{"compound": "BaMn2Bi2", "space_group": "#139", "system": "+3.6% biaxial strain in the (100) plane, other dimensions held", "method": "r2SCAN meta-GGA", "magnetization M [μB per atom]": 0.00}